{"formula": "S substituting for C at the Mo(110)/4H-SiC(0001) interface", "case": "1.22×10¹⁴ cm⁻²", "xc": "HSE06", "remark": "a lone dopant may differ; an idealized interface; the same calculation in r2SCAN failed its lab check on Si and Ge", "substitutional site energy on the C site in the interior of 4H-SiC, relative to the main interface site [eV]": 4.09, "ΔE(X_C, 4th atomic layer of 4H-SiC) vs. main interface site [eV]": 1.83, "layer-resolved impurity site energy, carbon site, atomic layer 2 of SiC (4H polytype), vs. main interface site [eV]": 0.00}